DFT results

NiGeSe in P21/c; r2SCAN; quadrupole coupling size (Ge): 50.9 MHz; highest NQR line (Ge): 8.35 MHz; field gradient Vzz (Se): -5.82 ×10²¹ V/m²; field gradient's asymmetry (Se): 0.40
manganic fluoride in C2/c; r2SCAN+U; effective density of valence states at 300 K: 1.6e+20 per cm³; distance to the next valence band of its spin: 0.89 eV; distance to the valence top of the other spin: 2.56 eV
F6 La1 Sc1 in Fm-3m; r2SCAN; mean electron mass: 45.00 electron masses
TiPd2Zn2In in P-3m1; r2SCAN; electrons per atom (filled shells, In 5s): 1.3; band centre from the Fermi level (filled shells, In 5s): -6.10 eV; electrons per atom (filled shells, In 5p): 2.8; band centre from the Fermi level (filled shells, In 5p): -3.11 eV
Ba1 Ge6 in Cmcm; r2SCAN; mean Bader basin volume (Ba): 26.6 Å³; mean Bader basin volume (Ge): 22.5 Å³
BaPdInSn2 in I4mm; r2SCAN; reflectance (450 nm): 50 %; reflectance (550 nm): 52 %; reflectance (633 nm): 53 %; reflectance (650 nm): 54 %
Mg3 Pd4 Sc1 in P4/mmm; r2SCAN; colour CIELAB (L*): 79; colour CIELAB (a*): 1; colour CIELAB (b*): 5; colour CIELAB (C*): 5
Ca2Ir4GaGe3 in P-4m2; r2SCAN; reflectance (450 nm): 53 %; reflectance (550 nm): 51 %; reflectance (633 nm): 56 %; reflectance (650 nm): 56 %
CrFe2Zn in Cmm2; r2SCAN; interband ε2 (0.5 eV): 75; interband ε2 (0.75 eV): 66; interband ε2 (1 eV): 47; interband ε2 (1.25 eV): 39; interband ε2 (1.5 eV): 33; interband ε2 (2 eV): 26
Ag1 O8 S2 Y1 in P2_1/m; r2SCAN; gap slope with pressure: 15.2 meV/GPa; calculated gap slope with log volume: -0.60 eV; hydrostatic bulk modulus: 39.4 GPa
Au1 O6 Sm3 in P-1; r2SCAN; electrons per atom (filled shells, Sm 5d): 1.2; band centre from the valence band top (filled shells, Sm 5d): -2.46 eV; electrons per atom (filled shells, Au 5d): 8.8; band centre from the valence band top (filled shells, Au 5d): -3.86 eV; electrons per atom (filled shells, O 2p): 4.9; band centre from the valence band top (filled shells, O 2p): -1.96 eV
SrMg3Zn2 in C2/m; r2SCAN; resistivity times mean free path along worst axis: 19.5 ×10⁻¹⁶ Ω m²
In4 Pt1 in P4/mmm; r2SCAN; states at the Fermi level per eV per atom of its element (Pt 5d): 0.24; states at the Fermi level per eV per atom of its element (In 5s): 0.063; states at the Fermi level per eV per atom of its element (In 5p): 0.39
B4 Ca1 Co4 in P4_2/n; r2SCAN; quadrupole coupling size (Co): 17.4 MHz; highest NQR line (Co): 3.59 MHz; field gradient Vzz (B): 1.33 ×10²¹ V/m²; field gradient's asymmetry (B): 0.49; quadrupole coupling size (B): 1.30 MHz; highest NQR line (B): 0.677 MHz
Ag3 C6 Cd1 N6 Rb1 in P312; r2SCAN; field gradient Vzz (Rb): 1.49 ×10²¹ V/m²; field gradient's asymmetry (Rb): 0.00; quadrupole coupling size (Rb): 4.82 MHz; highest NQR line (Rb): 2.41 MHz; field gradient Vzz (Ag): -33.5 ×10²¹ V/m²; field gradient's asymmetry (Ag): 0.04
LiCd2(SeO3)2(OH) in P21/c; r2SCAN; energy of formation: -1.27 eV per atom
Au1 Zn5 Zr6 in Immm; r2SCAN; mean Bader charge (Zr): 1.17 e; mean Bader charge (Au): -1.83 e; mean Bader charge (Zn): -1.04 e
As8 Cu1 Pt3 in R-3; r2SCAN; unscreened plasma energy of free electrons: 2.92 eV; least unscreened plasma energy over polarisations: 2.68 eV; lowest plasmon: 20.28 eV; sunlight absorbed by an opaque piece: 49 %; daylight through a 10 nm film: 18 %; width of hyperbolic range: 0.00 eV
Mg1 Sn3 in I4/mmm; r2SCAN; width of hyperbolic range: 0.00 eV; mean interband ε2 from 800 to 2500 nm: 69
Cd1 Li4 Mg1 Sn2 in P-4m2; r2SCAN; volume: 19.4 Å³ per atom
Ta4W3Al in Pmmm; r2SCAN; nearest neighbours (Ta–W): 2.75 Å; nearest neighbours (Ta–Al): 2.79 Å
Ag2 Mg15 Sr2 in R-3m; r2SCAN; plasma frequency: 4.14 eV; rms Fermi velocity: 5.86 ×10⁵ m/s; resistivity times mean free path: 18.3 ×10⁻¹⁶ Ω m²; lowest plasma frequency: 3.73 eV; highest plasma frequency: 4.86 eV; resistivity times mean free path along best axis: 14.1 ×10⁻¹⁶ Ω m²
Cu1 Dy1 Pb1 in P6_3mc; r2SCAN; nearest neighbours (Cu–Pb): 2.74 Å; nearest neighbours (Dy–Cu): 2.92 Å
SrNiHfS3 in P21/m; r2SCAN; volume: 20.0 Å³ per atom
Au2O(TeO3)2 in Pba2; r2SCAN+rVV10; calculated band gap: 1.51 eV
La2 Pd1 Rh3 Sb4 in P-4m2; r2SCAN; unscreened plasma energy of free electrons: 3.86 eV; least unscreened plasma energy over polarisations: 2.84 eV; lowest plasmon: 14.87 eV; sunlight absorbed by an opaque piece: 48 %; daylight through a 10 nm film: 36 %; width of hyperbolic range: 0.00 eV
K2ZnMnF6 in Fm-3m; r2SCAN+U; energy above hull: 1 meV/atom; density: 3.71 g/cm³
Au1 Ga1 Zn3 in P2_1; r2SCAN; plasma frequency: 6.72 eV; rms Fermi velocity: 10.4 ×10⁵ m/s; resistivity times mean free path: 12.0 ×10⁻¹⁶ Ω m²; lowest plasma frequency: 5.89 eV; highest plasma frequency: 7.64 eV; resistivity times mean free path along best axis: 9.41 ×10⁻¹⁶ Ω m²
Ag1 Ru3 Y4 in P4/mmm; r2SCAN; energy of formation: -0.35 eV per atom
As1 N2 Se2 in C2/m; r2SCAN+rVV10; shear modulus: 8.9 GPa; Young's modulus: 23.1 GPa; Poisson ratio: 0.30; density: 3.87 g/cm³; hydrostatic bulk modulus: 12.6 GPa; universal anisotropy index: 6.4
La3Au4Al4 in Immm; r2SCAN; plasma frequency: 4.02 eV; rms Fermi velocity: 4.75 ×10⁵ m/s; resistivity times mean free path: 15.0 ×10⁻¹⁶ Ω m²; lowest plasma frequency: 3.06 eV; highest plasma frequency: 4.46 eV; resistivity times mean free path along best axis: 11.8 ×10⁻¹⁶ Ω m²
Al4 Au4 Mg3 in Immm; r2SCAN; calculated band gap with spin-orbit coupling: 0.00 eV